Computed values

We ran r²SCAN on an O atom (bonded to 1 In and 2 Ga; 3.62 Å from the defect) at interstitial H (charge +1; as a hydroxyl; nearest metals Zn at 2.3 Å, Ga at 2.4 Å, Zn at 2.8 Å, Zn at 2.9 Å and Zn at 3.1 Å) in InGaZnO4 (amorphous, low density, 5.53 g/cm³) (remark: not checked against measurements; a learned potential made the glass; without the cell's charged background, about 0.2 eV higher per unit of positive charge; with the core hole its sign may differ) and found that its initial-state oxygen 1s core-electron binding energy minus its mean value in the film without defects is 0.17 eV and its initial-state O 1s core-level binding energy shift relative to the same atom in the defect-free structure is 0.17 eV.